| formula | symmetry | functional | remark | result |
|---|---|---|---|---|
| Hf3NiAl3Si2 | P-62m | r2SCAN | - | σ$_{abs}$/V for a small spherical nanoparticle in water at λ = 400–700 nm 12 μm²/μm³; σ$_{abs}$/V for a small spherical nanoparticle in water at λ = 700–1350 nm 4.6 μm²/μm³ |
| Pt1 Zr5 | P4/mmm | r2SCAN | - | colour parameter L* 81; CIELAB a* 1; b* coordinate in CIELAB colour space 3; chroma C* 3 |
| C17H13ClN2O | P-1 | r²SCAN+rVV10 shifted to the HSE06 gap | - | RI (long-wavelength limit) 1.85; high-frequency dielectric constant ε$_∞$ 3.43; refractive index at 589 nm 1.94; Δn (long-wavelength limit) 0.366; birefringence at 589 nm 0.426; Abbe's number 12 |
| Ca2 Mg1 Pd3 | R$\bar{3}$m | r2SCAN | - | bulk modulus 78 GPa |
| Sc3ON2 | Immm | r2SCAN | - | Sc 3d orbital occupancy per atom 1.5; Sc 3d-band center vs. E$_F$ (occupied states) -4.27 eV; O 2p orbital occupancy per atom 5.0; O 2p-band center vs. E$_F$ (occupied states) -6.62 eV; N 2p orbital occupancy per atom 4.3; N 2p-band center vs. E$_F$ (occupied states) -4.44 eV |
| Ca2 Mg2 Sr1 | P4/mbm | r2SCAN | - | EFG V$_{zz}$ (Sr) 4.88 ×10²¹ V/m²; (V$_{xx}$ − V$_{yy}$)/V$_{zz}$ at the Sr site 0.00; unsigned quadrupole coupling constant (QCC) of Sr 36.0 MHz; highest ν$_{NQR}$(Sr) 5.99 MHz; EFG V$_{zz}$ (Ca) 1.24 ×10²¹ V/m²; (V$_{xx}$ − V$_{yy}$)/V$_{zz}$ at the Ca site 0.68 |
| V2RhC | R-3m | r2SCAN | - | atomic volume 11.4 Å³/atom |
| B5 H2 K1 O9 | P2$_1$/c | r²SCAN+SOC | - | SOC-corrected r2SCAN band gap 6.56 eV |
| Ca1 Ni2 O4 | P$\bar{1}$ | r²SCAN+U | - | minimum nickel–oxygen bond distance d$_{min}$ 1.86 Å; minimum calcium–oxygen bond distance d$_{min}$ 2.31 Å |
| Co3Si4 | Pnma | r2SCAN | - | colour parameter L* 74; CIELAB a* 2; b* coordinate in CIELAB colour space 2; chroma C* 3 |
| LaScRh2Ga2 | P-3m1 | r2SCAN | - | elastic constant C$_{11}$ 175 GPa; elastic constant C$_{12}$ 92.5 GPa; elastic constant C$_{13}$ 65.4 GPa; elastic constant C$_{33}$ 126 GPa; elastic constant C$_{44}$ 40.8 GPa; elastic constant C$_{14}$ 19.9 GPa |
| Ni1 Pt3 Si4 | P2$_1$/m | r2SCAN | - | Ni 3d orbital occupancy per atom 8.9; Ni 3d-band center vs. E$_F$ (occupied states) -2.87 eV; Pt 5d orbital occupancy per atom 8.9; Pt 5d-band center vs. E$_F$ (occupied states) -5.15 eV; Si 3p orbital occupancy per atom 2.8; Si 3p-band center vs. E$_F$ (occupied states) -5.12 eV |
| Br6 Na2 Pu1 | Pnnm | r²SCAN+rVV10 shifted to the HSE06 gap | - | theoretical onset energy in excess of the band gap E$_g$ 0.05 eV; absorption threshold for vertical transitions at α = 10 μm⁻¹ 3.11 eV; α$_{direct}$ at λ = 589 nm 0.00 per μm; ideal PCE at 0.5 μm absorber thickness (direct transitions only) 15.8 % |
| YMnAlO5 | Pbam | r²SCAN+U | - | Y 4d orbital occupancy per atom 1.1; VBM-referenced center of mass of the occupied Y 4d partial DOS -2.76 eV; Mn 3d orbital occupancy per atom 4.8; VBM-referenced center of mass of the occupied Mn 3d partial DOS -3.82 eV; Al 3p orbital occupancy per atom 0.6; VBM-referenced center of mass of the occupied Al 3p partial DOS -3.52 eV |
| As2 Cr1 O8 Ra1 | C2/m | r²SCAN+U | - | absolute local spin moment on Cr including SOC 1.73 μB |
| Sr(IO$_3$)$_2$·H$_2$O | C2/c | HSE06 | - | theoretical minimum direct energy gap 5.23 eV; theoretical energy gap including spin-orbit interaction 5.01 eV; theoretical E$_g$^dir (with SOC) 5.18 eV |
| Cl5 Cu2 Mn1 | Cm | r²SCAN+U+rVV10 | - | Cu 3d partial density of states at the Fermi level per eV per Cu atom 0.091; Mn 3d partial density of states at the Fermi level per eV per Mn atom 0.001; Cl 3p partial density of states at the Fermi level per eV per Cl atom 0.016 |
| Co1 Ga2 Mn1 Rh2 Ti2 | P$\bar{4}$m2 | r2SCAN | - | colour parameter L* 76; CIELAB a* -1; b* coordinate in CIELAB colour space -1; chroma C* 2 |
| Ce1 Ni2 P2 | I4/mmm | r2SCAN | - | P 3p-band center vs. E$_F$ (occupied states) -4.78 eV |
| Cs3 Pu2 Sc1 Se6 | C2/m | r²SCAN+rVV10 | - | atomic volume 32.0 Å³/atom |
| Au2 Ba1 S3 Se1 Si1 | P1 | r²SCAN+rVV10 | - | elastic constant C$_{44}$ 9.5 GPa; elastic constant C$_{55}$ 16.3 GPa; elastic constant C$_{66}$ 16.2 GPa; elastic constant C$_{14}$ 6.5 GPa; elastic constant C$_{15}$ -0.1 GPa; elastic constant C$_{16}$ 0.8 GPa |
| Al2 Hf1 La1 Ni4 | P$\bar{6}$m2 | r2SCAN | - | ε′(633 nm) 0.11; ε$_2$ at 633 nm 18 |
| Na2 Nb2 S1 Se3 | P3m1 | r2SCAN | - | energy separation between the two highest valence bands 0.53 eV |
| Bi1 Dy3 S8 Tl4 | R$\bar{3}$m | r²SCAN+rVV10 | 4f levels left out | theoretical bandgap 1.23 eV |
| Pt2 Y1 Zn1 | R$\bar{3}$m | r2SCAN | - | Y 4d orbital occupancy per atom 2.0; Y 4d-band center vs. E$_F$ (occupied states) -2.88 eV; Pt 5d orbital occupancy per atom 9.2; Pt 5d-band center vs. E$_F$ (occupied states) -3.15 eV; Zn 3d orbital occupancy per atom 10; Zn 3d-band center vs. E$_F$ (occupied states) -7.31 eV |
| Ta5Mn4Co | P4/mmm | r2SCAN | - | atomic volume 14.2 Å³/atom |
| Ce2AcNpO8 | Pmmm | HSE06 | - | theoretical bandgap 2.83 eV |
| La1 Sc4 Si4 | P2$_1$2$_1$2$_1$ | r2SCAN | - | atomic volume 20.7 Å³/atom |
| Al1 Hf2 Zn2 | Cmmm | r2SCAN | - | theoretical energy gap including spin-orbit interaction 0.00 eV |
| F7 Rb2 Tl1 Zn2 | I4/mmm | r²SCAN shifted to the HSE06 gap | - | RI (long-wavelength limit) 1.62; high-frequency dielectric constant ε$_∞$ 2.63; refractive index at 589 nm 1.64; Δn (long-wavelength limit) 0.003; birefringence at 589 nm 0.004; Abbe's number 48 |
| B1 Si1 W4 | P4/mcc | r2SCAN | - | unsigned quadrupole coupling constant (QCC) of B 1.06 MHz; highest ν$_{NQR}$(B) 0.528 MHz |
| Br4 Cl3 Nb3 Te1 | P3m1 | r²SCAN+rVV10 | - | average QTAIM atomic volume of Nb 14.0 Å^3; average QTAIM atomic volume of Te 34.4 Å^3; average QTAIM atomic volume of Br 32.2 Å^3; average QTAIM atomic volume of Cl 27.3 Å^3 |